First-principles data

## antipolar orthorhombic (Pbca) HfO2 with Mg on 3.12% of the cation sites and compensating vacancies on 1.56% of the O sites, clamped to the polar phase's (001) plane at +2% biaxial strain, in its own lowest orientation, one quasi-random Hf31MgO63 cell
r2SCAN+rVV10 results
effective coordination number of Mg: 5.8
mean bond length of Mg: 2.149 Å
effective coordination number of Hf: 6.7
mean bond length of Hf: 2.142 Å
effective coordination number of O: 3.4
mean bond length of O: 2.141 Å

## monoclinic (P21/c) Hf0.25Zr0.75O2 with Mg on 6.25% of the cation sites and compensating vacancies on 3.12% of the O sites, stress-free, one quasi-random Zr23Hf7Mg2O62 cell
r2SCAN+rVV10 results
effective coordination number of Mg: 5.7
mean bond length of Mg: 2.110 Å
effective coordination number of Zr: 6.5
mean bond length of Zr: 2.134 Å
effective coordination number of Hf: 6.6
mean bond length of Hf: 2.122 Å

## (Mg, Ti) co-doped layered hexagonal Al₀.₆₇Sc₀.₃₃N with 4.17% Mg and 4.17% Ti on the cation sites, layers held flat, stress-free, Al₂₈Sc₁₆Ti₂Mg₂N₄₈ SQS supercell, one configuration
r2SCAN+rVV10 results
effective coordination number of Mg: 4.7
mean bond length of Mg: 2.115 Å
effective coordination number of N: 4.6
mean bond length of N: 2.022 Å